Calculations on InAg16B15Se32 [I-4] with r²SCANh yield an atomic volume of 19 Å³/atom. With r2SCAN meta-GGA, we obtain for Bi2GaIn [I-42d] a crystallographic density D_x of 7.11 g/cm^3, an E_compound − E_competing phases of 5 meV atom⁻¹ and a D(E_F) of 0.04 per eV per atom. With r2SCAN meta-GGA, we obtain for Cu15Ge4(111) [I-43d] (remark: on the Cu side of (111), next to Cu) an activation barrier E_a for NH3(ads) dissociation calculated with the r2SCAN functional of 1.62 eV, a ΔE‡_diss from NH3(g) (r²SCAN) of 0.59 eV, a DFT-r2SCAN energy of side-by-side NH3 dissociation products of -0.57 eV and an E_TS for NH3 dissociation in r2SCAN of 0.586 eV. With r²SCAN+rVV10, we obtain for SnHgCuAgTe4 [I-4] a bulk modulus B of 48 GPa. Calculations on AuGeTe [Pbcn] with r²SCAN+D4 yield a formation energy per atom of -0.1 eV atom⁻¹. Calculations on the (10-14) surface of BaGdO2 [R-3m] with r²SCAN+rVV10 yield a WF of 2.8 eV. Calculations on a neutral Cu vacancy (V(Cu)) in AlCu3S4 [P-43m] (Cu-rich) with r2SCAN meta-GGA yield an E_f of 1.9 eV. Calculations on Co3Mn5(100) [Cmmm] with r2SCAN meta-GGA yield a non-dissociative N2 adsorption energy with the r2SCAN functional of -1.01 eV. Calculations on orthorhombic PtSi(101) with DFT-LDA yield an E_surf of 1.7 J m-2. Calculations on Ba4GeAs4(100) [P-43n] with r2SCAN meta-GGA (remark: may be polar) yield an E_surf of 0.5 J m-2. Calculations on VBaTeO6 [P-31c] with r²SCAN+U yield a bulk modulus B of 98 GPa. Calculations on TiSr4N4 [P-1] with DD-r²SCANH with spin-orbit coupling yield a calculated E_g of 2.4 eV. Calculations on SnZn2GeP4(110) [I-4] with band alignment (HSE06, as a correction to r²SCAN+rVV10) yield a minimum HSE06 band-edge margin of the lowest-energy surface for straddling the water redox potentials at neutral pH of 0.28 eV. Calculations on Al8Ga3LuP12 [P1] with B3LYP yield a calculated band-gap energy (incl. SOC) of 2.97 eV, a crystallographic density D_x of 3.09 g/cm^3 and an E_compound − E_competing phases of 68 meV atom⁻¹. Calculations on ZnAg2SiTe4(102) [I-4] with HSE06, as a correction to r²SCAN (remark: a learned potential puts a cut that couldn't be used 0.08 J/m² lower) yield an EA (HSE06) of 4.02 eV and a HSE06 E_vac − E_VBM at the most stable surface of 5.54 eV. Calculations on CoFe4Sm [P-6m2] with r2SCAN meta-GGA (remark: 4f moments left out) yield a largest local moment of 2.81 Bohr magnetons, a magnetization of 1.48 T, an abs((N_↑ − N_↓)/(N_↑ + N_↓)) at E_F of 52 % and an energy gain of the FM state over the most stable alternative spin configuration of 109 meV per magnetic atom.